First-principles data

Crystal & Space group & Theory & Result \\
\hline
HfPtCuIn & F-43m & r2SCAN+rVV10 & formation energy -0.64 eV/atom \\
rhombohedral In$_{4}$BAs$_{4}$Sb & #160 & PET-MAD-S 1.6 (machine-learned potential) & elastic constant C44 25.01 GPa; Poisson's ratio (Hill average) 0.290; Vickers hardness (empirical estimate) 4.345 GPa; longitudinal speed of sound in a polycrystal 4.161 km/s; transverse speed of sound in a polycrystal 2.264 km/s; elastic Debye temperature 252.6 K \\